Simulation summary

Calculations on ScNiRhAl intermetallic (space group F$\bar{4}$3m, cubic) with DFT (r2SCAN) yield a theoretical energy gap of 0.00 eV.

Calculations on LaSbO$_{3}$ (space group R3m, rhombohedral) with hybrid DFT (HSE06) yield a theoretical energy gap of 4.77 eV.

Calculations on CrTa$_{2}$Se$_{4}$ (chromium tantalum selenide) (space group C2/m, monoclinic) with hybrid DFT (HSE06) yield a theoretical energy gap of 0.00 eV.

Calculations on Tl$_{5}$AtF$_{8}$ (space group I$\bar{4}$, tetragonal) with hybrid DFT (HSE06) yield a theoretical energy gap of 3.42 eV.

Calculations on CaMn$_{3}$(CO$_{3}$)$_{4}$ (space group R32, rhombohedral) with r²SCAN+U yield a theoretical energy gap of 4.06 eV.

Calculations on Na4CeHo3S8 (space group R-3m) with hybrid DFT (HSE06) (remark: 4f levels left out) yield a theoretical energy gap of 2.77 eV.

With hybrid DFT (HSE06), we obtain for SbOBr (space group C2/m, monoclinic) a theoretical energy gap of 2.53 eV.

With hybrid DFT (HSE06), we obtain for AgScCr2O8 (space group I-4m2) a theoretical energy gap of 1.77 eV.

With hybrid DFT (HSE06), we obtain for V$_{3}$O$_{4}$F$_{2}$ (space group P1, triclinic) a theoretical energy gap of 1.19 eV.

Calculations on Fr$_{2}$Te$_{5}$ (francium telluride) (space group C2/m, monoclinic) with hybrid DFT (HSE06) yield a theoretical energy gap of 1.14 eV.

With hybrid DFT (HSE06), we obtain for Cr$_{4}$GeC$_{2}$S (space group P$\bar{6}$m2, hexagonal) a theoretical energy gap of 0.00 eV.

With hybrid DFT (HSE06), we obtain for Na$_{3}$Cu$_{3}$P$_{2}$ (sodium copper phosphide) (space group R$\bar{3}$m, rhombohedral) a theoretical energy gap of 1.00 eV.

Calculations on Ba$_{2}$AgZn$_{3}$Sb$_{4}$ (barium silver zinc antimonide) (space group P$\bar{4}$m2, tetragonal) with r²SCAN+rVV10 yield a theoretical energy gap of 0.00 eV.

Calculations on K$_{2}$VO$_{2}$(PO$_{4}$) (space group P2$_{1}$/c, monoclinic) with hybrid DFT (HSE06) yield a theoretical energy gap of 5.10 eV.

With hybrid DFT (HSE06), we obtain for Rb3PuNb2O8 (space group P-3m1) a theoretical energy gap of 3.12 eV.

Calculations on Cs$_{4}$La$_{3}$PaS$_{8}$ (cesium lanthanum protactinium sulfide) (space group R$\bar{3}$m, rhombohedral) with hybrid DFT (HSE06) yield a theoretical energy gap of 0.00 eV.